| Crystal | Case | Method | Remark | min. N-Si bond distance [Å] | Maximum N–Si bond length [Å] | Interatomic distance of the N-W bond (substrate to adsorbate) [Å] |
|---|---|---|---|---|---|---|
| bare β-Si3N4 (0001) surface | surface N atom (bonded to 2 Si, and to W of the adsorbate; 0.3 Å below the adsorbate-free surface's top heavy atom; one of 2 alike) beside the adsorbed product of the step WF5* → WF4* + F* (earlier: WF6 dissociates at its bond to F), adsorption density 0.67 nm⁻² | r2SCAN+rVV10 | the surface is metastable, as it has a lower form; the product may have lower forms | 1.77 | 1.82 | 2.00 |